Mg2TaN3 (space group Cmc21) by GGA-PBEsol => min. optical phonon freq. at Γ (imag. as negative) 131.8 cm-1, mean κ_lat (T = 300 K) 29.12 W/(m·K), directionally averaged lattice thermal conductivity at 300 K without isotope scattering 29.77 W/(m·K)
NiWO4 (space group P2/c), (001) in-plane biaxial strain of -1% by SevenNet-0 (machine-learned potential) (remark: not the ground state) => min. optical phonon freq. at Γ (imag. as negative) 93.55 cm-1
Ti2W (space group I4/mmm), (001) in-plane biaxial strain of -1.5% by HISS => min. optical phonon freq. at Γ (imag. as negative) 177.2 cm-1
Lu2Ge2O7 (space group C2/m), on the lattice of Lu2Si2O7 by GGA-PBEsol => min. optical phonon freq. at Γ (imag. as negative) -90.76 cm-1, mean clamped-ion dielectric constant 3.646, directionally averaged long-wavelength refractive index 1.910
InAl4PSb4 (space group R3m) by r²SCAN => min. optical phonon freq. at Γ (imag. as negative) 32.85 cm-1
BaYSe2F (space group P4/mmm), (001) in-plane biaxial strain of -1% by GGA-PBEsol => min. optical phonon freq. at Γ (imag. as negative) 39.88 cm-1, mean clamped-ion dielectric constant 5.871, directionally averaged long-wavelength refractive index 2.423, birefringence Δn (ne − no) -0.396
ordered ZnS0.2Se0.8 (space group R3m), (11-20)-plane biaxial strain: +2.4%, cell clamped out of plane by GGA-PBEsol => min. optical phonon freq. at Γ (imag. as negative) 38.65 cm-1
YGe3 (space group Cmcm), (010) in-plane biaxial strain of +0.8% by MACE-MPA-0 (machine-learned potential) => min. optical phonon freq. at Γ (imag. as negative) -30.20 cm-1
Hf2ZrN (space group Cmmm), +1.2% uniaxial strain parallel to [010] by GGA-PBEsol => min. optical phonon freq. at Γ (imag. as negative) 118.6 cm-1
Pd5Pb (space group R32) by HSE06 => min. optical phonon freq. at Γ (imag. as negative) 62.29 cm-1
LaYMo2N6 (space group Pm), -2.4% uniaxial strain parallel to [001] by GGA-PBEsol => min. optical phonon freq. at Γ (imag. as negative) 44.42 cm-1
ZrW2S2Se4 (space group P-3m1) by rVV10 => min. optical phonon freq. at Γ (imag. as negative) 22.23 cm-1
CsK4CuO2Se (space group P4/mmm), +1.5% uniaxial strain along [001] by r2SCAN+D3(BJ)-ATM => min. optical phonon freq. at Γ (imag. as negative) 52.23 cm-1, mean clamped-ion dielectric constant 3.202, directionally averaged long-wavelength refractive index 1.789
RuIr2CuAl4 (space group P4mm) by PET-OMat-S (machine-learned potential) => min. optical phonon freq. at Γ (imag. as negative) 79.26 cm-1
SrScAgTe3 (space group Cmcm) by GGA-PBEsol => min. optical phonon freq. at Γ (imag. as negative) 38.68 cm-1
RaCu2Cl6 (space group Immm) by r²SCAN (remark: doubtful: it relaxed to a cell whose proportions differ from the given one's by over 8%) => min. optical phonon freq. at Γ (imag. as negative) 21.43 cm-1
Sc2Mn2CoNi3 (space group Fmmm) by HSE06 => min. optical phonon freq. at Γ (imag. as negative) 102.5 cm-1
Sr2RuH6 (space group Fm-3m) by GGA-PBEsol => min. optical phonon freq. at Γ (imag. as negative) 135.0 cm-1, mean clamped-ion dielectric constant 4.470, directionally averaged long-wavelength refractive index 2.114, birefringence Δn (ne − no) 0.000
MoAl2 (space group Cmcm) by GGA-PBEsol => min. optical phonon freq. at Γ (imag. as negative) 159.2 cm-1
Pb5SSe2Te2 (space group R3m) by GGA-PBEsol => min. optical phonon freq. at Γ (imag. as negative) 30.14 cm-1, mean κ_lat (T = 300 K) 1.110 W/(m·K), lattice thermal conductivity perpendicular to the c axis at 300 K 1.088 W/(m·K), c-axis lattice thermal conductivity at 300 K 1.153 W/(m·K), directionally averaged lattice thermal conductivity at 300 K without isotope scattering 1.111 W/(m·K)
BaSr3Mg2As4 (space group Cm), lattice parameters set to BaSr3Mg2P4 values by r²SCAN => min. optical phonon freq. at Γ (imag. as negative) 68.12 cm-1, mean clamped-ion dielectric constant 7.697, directionally averaged long-wavelength refractive index 2.774
MgCd2ZnSe4 (space group Pm), 2 GPa by r²SCAN => min. optical phonon freq. at Γ (imag. as negative) 29.29 cm-1, mean clamped-ion dielectric constant 5.705, directionally averaged long-wavelength refractive index 2.388
chalcopyrite ZnSnAs2 (space group I-42d), -0.5% biaxial strain in the (001) plane by LDA => min. optical phonon freq. at Γ (imag. as negative) 63.73 cm-1
Cu2CdTiS2Se2 (space group Fmm2), lattice parameters set to Cu2ZnTiS2Se2 values by GGA-PBEsol => min. optical phonon freq. at Γ (imag. as negative) 31.00 cm-1